bixbyite In₂O₃ in No. 206, N_O-Ge_In pair, charge +1, spin 1/2, on the In site with 6 O at a mean 2.18 Å, about C1 symmetry, nucleus: In with 5 O at 2.13 to 2.32 Å and 1 N at 2.25 Å, 2.25 Å from the atom with the most spin
functional: HSE06 hybrid DFT
remark: this charge is never the stable one
quadrupole coupling eQVzz/h of ¹¹⁵In: 101 MHz
field-gradient asymmetry η: 0.65
net spin on the atom (in its Voronoi cell): -0.005 electrons
net s spin on the atom (in its PAW sphere): -0.006 electrons
net p spin on the atom (in its PAW sphere): -0.006 electrons
net d spin on the atom (in its PAW sphere): 0.001 electrons

InGaZnO4 in P2/m, Al on Ga's site next to a vacancy of Ga, Ga and Zn ordered in rows, charge -2, spin 1/2, about Cs symmetry, nucleus: In with 6 O at 2.15 to 2.23 Å, 4.4 Å from the atom with the most spin, mean of 2 alike
functional: DD-PBE0 on HSE06 geometries
quadrupole coupling eQVzz/h of ¹¹⁵In: 159 MHz
net spin on the atom (in its Voronoi cell): 0.000 electrons